DFT results

the gas-phase reaction Sn(NEtMe)4 + H2S → Sn(NEtMe)3(SH) + HNEtMe by r2SCAN-D4//PBE0-D3(BJ) (remark: not checked against measurements; the reactants first form a complex; the barrier from the reactants' complex may be much higher) => activation enthalpy at 298 K (one step, from separated reactants) -20.9 kJ/mol